{"formula": "interstitial H in amorphous In-Ti oxide (In:Ti = 5:1)", "case": "mean over sites", "xc": "HISS", "remark": "a learned potential made the glass; not checked against measurements; leaves out levels buried in the valence band, so may be too shallow; some of its traps are shallow in r2SCAN, and may ionise in a larger cell", "filled Kohn-Sham defect level relative to the conduction band minimum, charge -1, as a hydroxyl beside two trapped electrons [eV]": -1.46}
{"formula": "H_i defect in amorphous Ga-Sn-Zn oxide, cation ratio Ga:Sn:Zn = 1:2:4", "case": "averaged over sites", "xc": "HISS", "remark": "a learned potential made the glass; not checked against measurements; leaves out levels buried in the valence band, so may be too shallow", "filled Kohn-Sham defect level relative to the conduction band minimum, charge -1, as a hydroxyl beside two trapped electrons [eV]": -1.79}
{"formula": "V_O in a-In-Ga-Sn-O (In:Ga:Sn = 4:1:1)", "case": "average of 3 sites, O surrounded by 3 In + 1 Sn", "xc": "DFT-HSE06", "remark": "a learned potential made the glass; probably too shallow; leaves out levels buried in the valence band; some of its traps are shallow in r2SCAN, and may ionise in a larger cell", "filled KS defect level referenced to the conduction-band minimum, charge 0 [eV]": -0.78}